wolframite-type magnesium molybdate (space group P2/c, No. 13) was studied in r²SCAN+rVV10, where its calculated density equals 4.732 g/cm³, its average nearest-neighbor distance equals 1.853 Å, its length of lattice vector a equals 4.675 Å, its lattice parameter b equals 5.677 Å, its c lattice constant equals 4.873 Å and its conventional unit cell angle β equals 90.08 deg.

Within HSE, Sr3BaO4 (space group Pm-3m, No. 221) ((001)-plane biaxial strain: -1%) is found to have a calculated density of 5.357 g/cm³, an average nearest-neighbor distance of 2.605 Å, a d_min(Sr–first shell) of 2.605 Å, a maximum first-shell bond length around strontium of 2.649 Å and a relative change in the (001) interplanar spacing of 0.663 %.